{"compound": "Ba3Al2P4", "space_group": "C2/c", "method": "r2SCAN+rVV10", "mean net atomic charge of Ba from Bader analysis [e]": 1.36, "mean net atomic charge of Al from Bader analysis [e]": 2.10, "mean net atomic charge of P from Bader analysis [e]": -2.07}
{"compound": "Ta-Nb-Mo compound Ta5Nb4Mo", "space_group": "P4/mmm", "method": "DFT (r2SCAN)", "mean net atomic charge of Ta from Bader analysis [e]": 0.04, "mean net atomic charge of Nb from Bader analysis [e]": 0.11, "mean net atomic charge of Mo from Bader analysis [e]": -0.60}
{"compound": "SnGeOF2", "space_group": "C2/m", "method": "r2SCAN+rVV10", "mean net atomic charge of Sn from Bader analysis [e]": 1.50, "mean net atomic charge of Ge from Bader analysis [e]": 1.42, "mean net atomic charge of O from Bader analysis [e]": -1.31, "mean net atomic charge of F from Bader analysis [e]": -0.81}
{"compound": "La12In3Bi", "space_group": "P4/mmm", "method": "DFT (r2SCAN)", "mean net atomic charge of La from Bader analysis [e]": 0.58, "mean net atomic charge of In from Bader analysis [e]": -1.76, "mean net atomic charge of Bi from Bader analysis [e]": -1.68}
{"compound": "Y-Cu-Al compound Y2Cu6Al", "space_group": "P-3m1", "method": "DFT (r2SCAN)", "mean net atomic charge of Y from Bader analysis [e]": 1.67, "mean net atomic charge of Cu from Bader analysis [e]": -0.68, "mean net atomic charge of Al from Bader analysis [e]": 0.73}
{"compound": "TlCaTiCl6 (thallium calcium titanium chloride)", "space_group": "C2/c", "method": "r2SCAN+U+rVV10", "mean net atomic charge of Tl from Bader analysis [e]": 0.80, "mean net atomic charge of Ca from Bader analysis [e]": 1.60, "mean net atomic charge of Ti from Bader analysis [e]": 1.94, "mean net atomic charge of Cl from Bader analysis [e]": -0.72}
{"compound": "Sc2TeO6", "space_group": "P321", "method": "DFT (r2SCAN)", "mean net atomic charge of Sc from Bader analysis [e]": 2.17, "mean net atomic charge of Te from Bader analysis [e]": 3.48, "mean net atomic charge of O from Bader analysis [e]": -1.30}
{"compound": "Sc-Pt-Sn compound Sc5Pt4Sn", "space_group": "P4/mmm", "method": "DFT (r2SCAN)", "mean net atomic charge of Sc from Bader analysis [e]": 1.63, "mean net atomic charge of Pt from Bader analysis [e]": -1.74, "mean net atomic charge of Sn from Bader analysis [e]": -1.17}